Computed values

NiAs-type CrTe (space group P63/mmc)
functional: r²SCAN
density: 6.28 g cm⁻³
energy relative to competing phases: 30 meV per atom
cohesive energy: 3.25 eV/atom
N(E_F): 0.38 per eV per atom

YRhAl (space group Pnma)
functional: r²SCAN
density: 6.35 g cm⁻³
cohesive energy: 5.34 eV/atom
N(E_F): 0.548 per eV per atom

KCrSe2 (space group R-3m)
functional: r2SCAN+rVV10
density: 4.47 g cm⁻³
energy relative to competing phases: -63 meV per atom
cohesive energy: 3.65 eV/atom

UCo3B2 (space group P6/mmm)
functional: GGA-PBE
density: 11.25 g cm⁻³
energy relative to competing phases: -38 meV per atom
cohesive energy: 6.08 eV/atom
N(E_F): 0.99 per eV per atom

CaSnAs2 (space group I-42d)
functional: GGA-PBE
density: 4.14 g cm⁻³
energy relative to competing phases: 128 meV per atom
cohesive energy: 3.24 eV/atom

Ca2CrRuO6 (space group P21/m)
functional: r2SCAN+U
density: 4.94 g cm⁻³
energy relative to competing phases: 23 meV per atom

NpPt15Al4 (space group Cmmm)
functional: r²SCAN
density: 17.66 g cm⁻³
energy relative to competing phases: 41 meV per atom
cohesive energy: 5.93 eV/atom
N(E_F): 0.62 per eV per atom

Sb3AsO6 (space group P-1)
functional: r²SCAN
density: 5.00 g cm⁻³
energy relative to competing phases: 13 meV per atom
cohesive energy: 4.09 eV/atom

Sc2OSe (space group P4/mmm)
functional: GGA-PBE
density: 4.46 g cm⁻³
cohesive energy: 5.55 eV/atom
N(E_F): 0.76 per eV per atom

RbFeF4 (space group P4/mmm)
functional: r2SCAN+U
density: 3.71 g cm⁻³
energy relative to competing phases: 18 meV per atom

Sr2CoRhO6 (space group C2/m)
functional: r2SCAN+U
density: 6.03 g cm⁻³
energy relative to competing phases: -17 meV per atom
N(E_F): 0.23 per eV per atom

LiIr2Ga4 (space group P4/mmm)
functional: r²SCAN
density: 10.54 g cm⁻³
energy relative to competing phases: 20 meV per atom
cohesive energy: 4.38 eV/atom
N(E_F): 0.38 per eV per atom